In₈SeS₅Cl₆ in Cm by an optimally tuned hybrid with spin-orbit coupling → calculated band gap 2.03 eV
NiIrGe2 in Pmc21 by r2SCAN → bulk modulus 167 GPa
Re₃ZnN₆ (0001) in P6₃/mcm by PBEsol → surface energy 0.89 J/m2
Pd₃Ni₂Fe (111) in Cmmm by r2SCAN → work function 4.48 eV
Sc5Nb6N12 in R-3m by r2SCAN → volume 10.8 Å³/atom
PtSbAs (010) in Pca2₁ by r2SCAN+rVV10 → surface energy 1.19 J/m2
TiLa₂N₃ (021) in C2/c by r2SCAN → surface energy 1.07 J/m2
Zr₃Sc₂C₃O₃ (001) in P2₁/m by r2SCAN → work function 5.02 eV
Ca₂Fe₂O₅ (dicalcium ferrite) in Pbam by r2SCAN+U → formation energy -2.41 eV/atom [experimental value: Ca2Fe2O5 (Pnma): formation enthalpy -511.3 kcal/mol (298 K)]
TiOs₂Ge in Fm3̄m by r2SCAN → magnetic moment 0.00 μB/atom
Nd₂Ge₂O₇ (neodymium pyrogermanate) in Fd3̄m by HSE06 (remark: 4f levels left out) → calculated least direct gap 4.53 eV, calculated band gap with spin-orbit coupling 4.32 eV
OsIr₅La₁₂O₃₆ in P1̄ by r2SCAN → volume 14.7 Å³/atom
Zr₄ScN₄ in I4/m, V_N[0] center, under nitrogen-rich conditions by r2SCAN → formation energy 3.93 eV
BeAl7Ta16O48 in Cmmm by r2SCANh → volume 10.6 Å³/atom
Ag₂BaO₂ in I4₁/amd by r2SCAN+rVV10 → shear modulus 23 GPa, Young's modulus 62 GPa
LuGeSe₃ (100) in P2₁/c by r2SCAN+rVV10 → ionization potential 6.08 eV